{"compound": "C15 ZrV2", "space_group": "Fd-3m", "system": "Ta substituting for Zr, 1 in 8", "method": "DFT-r2SCAN", "DOS near EF (about ±0.4 eV) [states/eV per atom]": 1.796}